Simulation summary

[BEEF-vdW on rescaled rev-vdW-DF2 geometries] subsurface interstitial S under the Ni-terminated δ-Ni2Si(100) surface, axes b < a < c, 1.9 S atoms/nm², most stable site up to 2.15 Å deep (remark: the same calculation in rev-vdW-DF2 missed its lab check on pure metals; a host atom moved far off its site): energy relative to adsorbed S = 2.60 eV